Computed values

r²SCAN predicts that interstitial H in amorphous In-Sn-Zn oxide (In:Sn:Zn = 3:1:2) (145-atom sample no. 4) (remark: a learned potential made the glass; not checked against measurements; the RPA puts such levels lower in energy; the trap may ionise in a larger cell) has an EC − ε(+1/-1) with each charge state at its lowest-energy site of -0.72 eV.